rev-vdW-DF2 run on the reaction Al(CH3CH(CH2)CH3)(iPr-amd)* → Al(CH3CH(CH2)CH3)* + iPr-amd* on Al/Cu-terminated η2-CuAl(001) (axes b < c < a), iPr-amd: N,N'-diisopropylacetamidinate finished: Al–N distance in the transition state, breaking bond = 2.57 Å, ν‡ (magnitude of the imaginary frequency, fixed slab) = 63 cm^-1, transition-state net Bader charge of the adsorbate = -0.39 e, ZPE correction to the forward barrier = 0.01 eV
rev-vdW-DF2 run on the reaction AlH3(N(CH3)3)* → AlH3* + N(CH3)3* on Al-terminated θ-CuAl2(001) precovered with 1.1 hfac per nm², 1.83 nm² cell, hfac: hexafluoroacetylacetonate (remark: the saddle has no imaginary mode on a rigid slab) finished: Al–N distance in the transition state, breaking bond = 3.44 Å, transition-state net Bader charge of the adsorbate = -0.73 e, ZPE correction to the forward barrier = -0.11 eV